DFT results

Formula, Symmetry, System, Theory, Remark, ΔE_sub [eV]
W2As3 (tungsten arsenide), C2/m, "Zn_W (8-fold site), on 1 of 12 sublattice sites", r2SCAN+SOC, doubtful: it includes the strain energy of another functional's geometry, 1.38
intermetallic CaLaRu2Sn2, P4mm, "Bi_Sn (site 2 of 2), on 1 of 8 sublattice sites", SCAN, doubtful: it includes the strain energy of another functional's geometry, 0.39
ScHf2Co4Si4 (scandium hafnium cobalt silicide), C2/m, "Nb_Hf, on 1 of 6 sublattice sites", r2SCAN meta-GGA, -, 0.48
Pd6SnTe2 (palladium tin telluride), Cm, "Ga_Sn, on 1 of 4 sublattice sites", N12, doubtful: it includes the strain energy of another functional's geometry, 0.14
MoCo3Si5 (molybdenum cobalt silicide), I-4m2, "Ni_Co (next to 8 Si), on 1 of 12 sublattice sites", r2SCAN+rVV10, doubtful: it includes the strain energy of another functional's geometry, -0.20
gamma-Mg2GeO4, -, "Ga_Ge, on 1 of 8 sublattice sites", SCAN, doubtful: it includes the strain energy of another functional's geometry, 2.07
Al6PAs4Sb, Pm, "Se_Sb, on 1 of 4 sublattice sites", MACE-MPA-0 (machine-learned potential), -, -1.23
BaInBi4, F-43m, "Mg substituting for In, 1 in 4", GGA-PBEsol, -, 0.29
Cu2Al3, P-3m1, "Pb substituting for Cu, 1 in 12", GGA-PBEsol, -, 3.32
KLi2As, R-3m, "Se substituting for As, 1 in 16", r2SCAN+D3(BJ)-ATM, doubtful, -0.49
Ge5SSe3Te, R3m, "Ga substituting for Ge (next to 3 S), 1 in 20", PET-MAD-S 1.6 (machine-learned potential), -, -0.58
Sc5Ge3 (scandium germanide), P63/mcm, "Hf_Sc (8-fold site), on 1 of 20 sublattice sites", optB88-vdW, doubtful: it includes the strain energy of another functional's geometry, 0.52
spinel Ge3N4, -, "Rh_Ge (4-fold site), on 1 of 12 sublattice sites", r2SCAN meta-GGA, -, 3.78
intermetallic Pt2NiGa, P4/mmm, "Sn_Ga, on 1 of 8 sublattice sites", r2SCAN meta-GGA, doubtful, -0.09
intermetallic Ti6Pt7Al16, Fm-3m, "Ga_Al (13-fold site), on 1 of 16 sublattice sites", HSE06 hybrid DFT, -, 0.59
Co4B6O13, I-43m, "Bi_Co, on 1 of 8 sublattice sites", r2SCAN meta-GGA, "not the ground state; doubtful: the run may have ended in a false, metastable or unconverged electronic or spin state", 2.04
Ta2WGe6 (tantalum tungsten germanide), C222, "Ga_Ge (next to 5 Ge, 2 Ta and 3 W), on 1 of 24 sublattice sites", DFT-LDA, doubtful: it includes the strain energy of another functional's geometry, -0.35
intermetallic HfVGa, Imma, "Ti_V, on 1 of 12 sublattice sites", HSE06 hybrid DFT, -, 0.07
SrIrCoSi2, I-4m2, "Rh substituting for Co, 1 in 5", GGA-PBEsol, -, -0.97
MgCdZnO3 (magnesium cadmium zinc oxide), C2/m, "Ag_Mg, on 1 of 6 sublattice sites", vdW-DF-C09, doubtful: it includes the strain energy of another functional's geometry, 6.03
Sc4Rh7Ge6 (scandium rhodium germanide), Im-3m, "Si_Ge, on 1 of 12 sublattice sites", GGA-PBEsol, -, -0.42
Ba2Ti13O22 (barium titanium oxide), Cmce, "C_O (site 5 of 7), on 1 of 44 sublattice sites", BEEF-vdW, -, 4.69
ordered chalcopyrite ZnSnP2, -, "Na_Sn, on 1 of 8 sublattice sites", DFT-LDA, doubtful: it includes the strain energy of another functional's geometry, 1.75
RbTlBr3 (rubidium thallium bromide), R-3, "Sn_Tl (site 1 of 2), on 1 of 6 sublattice sites", r2SCAN meta-GGA, -, -0.45
zinc-blende CdS, -, "Ca_Cd, on 1 of 16 sublattice sites", r2SCAN+rVV10, -, -2.56
intermetallic Sc2Pd2Ag, P4/mbm, "Zn_Pd, on 1 of 12 sublattice sites", PET-OMat-S (machine-learned potential), -, 0.97
SrAuSi (strontium gold silicide), P-6m2, "Cd_Au, on 1 of 8 sublattice sites", GGA-PBEsol, -, 0.96
Pd5In6, C2/m, "Ag substituting for Pd (site 3 of 3), 1 in 15", HSE06 hybrid DFT, doubtful: it includes the strain energy of another functional's geometry, 1.38
InSiTe3, P-31m, "Li_In, on 1 of 6 sublattice sites", r2SCAN+D4, doubtful: it includes the strain energy of another functional's geometry, 0.43
beta-WO3, Pbcn, "Ru_W, on 1 of 8 sublattice sites", DFT-LDA, doubtful: it includes the strain energy of another functional's geometry, 6.58
intermetallic Sr2Ir3PtGa4, P-4m2, "Si_Ga (site 1 of 3), on 1 of 16 sublattice sites", BLYP, doubtful: it includes the strain energy of another functional's geometry, -0.19
YAgAl4Ge2 (yttrium silver aluminum germanide), R-3m, "Pb_Ag, on 1 of 4 sublattice sites", HSE06 hybrid DFT, -, 2.48